{"compound": "F⁻ attack on Si(OH)3–OB(OH)2 with Si–O bond rupture in water (molecular model of borosilicate glass)", "system": "with 3 extra explicit water molecules and 1 M etchant, via an associative route", "method": "DLPNO-CCSD(T)/CBS//B3LYP-D4 plus ωB97M-V/SMD solvation", "remark": "this method missed its lab check", "overall free-energy barrier ΔG‡ (25 °C, largest climb from the reactants or any earlier minimum) [kJ mol⁻¹]": 46.4, "log10 of the per-bond transition state theory rate in s⁻¹ at 25 °C in 1 M etchant": 4.7}
{"compound": "aqueous cleavage of the Si-C bond of Si(OH)3-CH2SiH3 (a cluster model of SiC or SiCO) by water (helped by ethylenediamine)", "system": "with 3 extra explicit water molecules and 1 M etchant, via an associative route", "method": "PBE0-D3(BJ)/SMD//B3LYP-D4", "remark": "this method missed its lab check", "overall free-energy barrier ΔG‡ (25 °C, largest climb from the reactants or any earlier minimum) [kJ mol⁻¹]": 116.3, "log10 of the per-bond transition state theory rate in s⁻¹ at 25 °C in 1 M etchant": -7.6}
{"compound": "aqueous-phase Si–C scission by F⁻ in the Si(CH2SiH3)2F-CH2SiH3 cluster model of SiC or SiCO", "system": "with 3 extra explicit water molecules and 1 M etchant, via an associative route", "method": "ωB97M-V/SMD//B3LYP-D4", "remark": "this method missed its lab check", "overall free-energy barrier ΔG‡ (25 °C, largest climb from the reactants or any earlier minimum) [kJ mol⁻¹]": 157.8, "log10 of the per-bond transition state theory rate in s⁻¹ at 25 °C in 1 M etchant": -14.8, "log10 k_Eyring (second order, per bond, k in L mol⁻¹ s⁻¹, dilute limit, 25 °C)": -14.8}
{"compound": "the aqueous cleavage of the Si-N bond of Si(NH2)F2-NH2 (a cluster model of silicon nitride) by acid hydrolysis with H3O⁺", "system": "3 further explicit waters, etchant at 1 mol/L, an alternative to the lowest path found, associative path", "method": "LC-ωPBE-D3(BJ)/SMD//B3LYP-D4", "remark": "this method missed its lab check; rough, as a constrained structure stands in for a saddle; ωB97M-V's Si-N barriers are far below those from measured etch rates", "overall free-energy barrier ΔG‡ (25 °C, largest climb from the reactants or any earlier minimum) [kJ mol⁻¹]": 78.1}
{"compound": "Ge-Si bond breaking by HF(aq) in SiGe modeled as a Ge(SiH3)F2-SiH3 cluster", "system": "1 M etchant, +3 explicit H2O, direct reaction, no adduct formed", "method": "r²SCAN-D4/SMD//B3LYP-D4", "remark": "this method missed its lab check; ωB97M-V's barriers for Ge and SiGe are far above those from measured etch rates", "overall free-energy barrier ΔG‡ (25 °C, largest climb from the reactants or any earlier minimum) [kJ mol⁻¹]": 151.1, "log10 of the per-bond transition state theory rate in s⁻¹ at 25 °C in 1 M etchant": -13.7}
{"compound": "hydrolytic cleavage of the silicon–oxygen bond of the SiO2 model compound Si(OSiH3)3-OH facilitated by aqueous H3PO4", "system": "extra explicit waters: 3, etchant: 1 M, mechanism: associative, path: alternative to the lowest found", "method": "r²SCAN-D4/SMD//B3LYP-D4", "remark": "this method missed its lab check", "overall free-energy barrier ΔG‡ (25 °C, largest climb from the reactants or any earlier minimum) [kJ mol⁻¹]": 67.1}
{"compound": "Si–Si bond rupture in aqueous medium with HF as the etching species (silicon represented by the cluster Si(OH)3–SiH3)", "system": "extra explicit waters: 4, etchant: 1 M, mechanism: associative, path: alternative to the lowest found", "method": "LC-ωPBE-D3(BJ)/SMD//B3LYP-D4", "remark": "this method missed its lab check", "overall free-energy barrier ΔG‡ (25 °C, largest climb from the reactants or any earlier minimum) [kJ mol⁻¹]": 88.6}
{"compound": "aqueous-phase hydrolysis of the Ge-Si linkage by water in the GeH(SiH3)(OH)-SiH3 cluster representing SiGe", "system": "pure water, 3 explicit water molecules added, direct adduct-free alternative to the lowest pathway identified", "method": "ωB97M-V/C-PCM//B3LYP-D4", "remark": "this method missed its lab check; rough, as a constrained structure stands in for a saddle; ωB97M-V's barriers for Ge and SiGe are far above those from measured etch rates", "overall free-energy barrier ΔG‡ (25 °C, largest climb from the reactants or any earlier minimum) [kJ mol⁻¹]": 181.7}